DFT results

r2SCAN gives Ag3Mg4Mo6O24 (P-1, No. 2) a magnetisation of 0.022 T and a spin polarisation at Fermi level of -100 %.
r²SCAN+rVV10 gives Cs2BeVS4 (Fddd) a magnetisation of 0.051 T and a spin polarisation at Fermi level of 100 %.
r2SCAN gives Mn3V2W (P4/mmm, No. 123) a magnetisation of 0.30 T and a spin polarisation at Fermi level of 41 %.
r2SCAN gives Ag7BiF12 (R-3, No. 148) a magnetisation of 0.075 T and a spin polarisation at Fermi level of -100 %.
r2SCAN gives Ag3F4 (I4/mmm, No. 139) a magnetisation of 0.11 T and a spin polarisation at Fermi level of -71 %.
r²SCAN+U gives F5Mn3O (P1, No. 1) a magnetisation of 0.94 T and a spin polarisation at Fermi level of 100 %.
r²SCAN+U gives F6KPu2 (I4/mmm, No. 139) a magnetisation of 0.84 T and a spin polarisation at Fermi level of 100 %.
r²SCAN+rVV10 predicts that C16H34Cu2N8O2PtS4 (P-1, No. 2) has a magnetisation of 0.036 T.